Calculated properties

## Sr2CrPt3As4 [P-4m2]
r2SCAN results
magnetic moment per atom: 0.00 μ_B/atom

## CoMg2LaCa [P4/mmm]
r2SCAN results
magnetic moment per atom: 0.00 μ_B/atom

## Y2NiPt3Ga4 [P-4m2]
r2SCAN results
magnetic moment per atom: 0.00 μ_B/atom

## CuZrSc [I4mm]
r2SCAN results
magnetic moment per atom: 0.20 μ_B/atom